Simulation summary

| crystal | symmetry | functional | formation energy from the elements [eV atom⁻¹] |
|---|---|---|---|
| C8H34Co4N4O18P6 | P-1, no. 2 | r2SCAN+rVV10 | -0.88 |